DFT results

| Compound | Theory | Calculated Kane energy at the minimum direct band gap [eV] |
|---|---|---|
| elpasolite GaKRb2F6 | r2SCAN | 0.00 |